Computed values

GaAs, doped with 10^18.85 cm⁻³ Be, grown at 1000 °C with anion share 0
functional: VASP (PBEsol with hybrid band edges)
log10 of the holes per cm³: 18.85
log10 of the compensating charge per cm³: 15.29
log10 of the solubility per cm³: 19.70
supersaturation: -0.435 eV

4H-SiC with aluminum doping of 10^19.5 cm⁻³ for a growth temperature of 2000 °C and an anion share of 1
functional: HSE06 defect energies in mass action
log10 of the holes per cm³: 18.31
log10 of the compensating charge per cm³: 15.5
log10 of the solubility per cm³: 20.08
supersaturation: -0.479 eV

ZnSe–ZnS alloy (3% ZnS) doped with Li to 10^17.33 cm⁻³ and grown at 1000 °C at anion share 1
functional: VASP (PBEsol)
log10 of the holes per cm³: 18.25
log10 of the compensating charge per cm³: 15.84
supersaturation: -1.19 eV

Ge:Ga ([Ga] = 10^20.55 cm⁻³) grown at 900 °C
functional: VASP (PBEsol with hybrid band edges)
log10 of the holes per cm³: 20.55

CuI, doped with 10^20.7 cm⁻³ Zn and 10^19.5 cm⁻³ Ag, grown at 300 °C with anion share 0.2
functional: VASP (PBEsol with hybrid band edges)
log10 of the holes per cm³: 17.51
acceptor level: 0.150 eV
log10 of the compensating charge per cm³: 19.08

GaAs doped to 10^20.7 cm⁻³ with cadmium and grown at 1000 °C with the anion chemical potential a fraction 0.82 of the way from the anion-poor to the anion-rich limit
functional: VASP (PBEsol with hybrid band edges)
log10 of the holes per cm³: 20.21
acceptor level: 0.0272 eV
supersaturation: 0.381 eV

GaAs, doped with 10^18.3 cm⁻³ Mg, grown at 720 °C with anion share 0.75 and 10^−1 bar of hydrogen, annealed at 550 °C
functional: VASP (PBEsol)
log10 of the holes per cm³: 18.30
acceptor level: 0.0202 eV
log10 of the compensating charge per cm³: 14.55
supersaturation: -0.384 eV

magnesium-doped CuAlO2 containing 50 mol% CuGaO2, with a dopant concentration of 10^20.14 cm⁻³, after growth in 10^−2 bar of hydrogen at 950 °C, copper share 1 and anion share 0.7 followed by annealing at 600 °C
functional: our DFT code (r2SCAN)
remark: hydrogen from H2 or its compound with the anion, whichever gives it the lower chemical potential
log10 of the holes per cm³: 19.40
log10 of the compensating charge per cm³: 13.88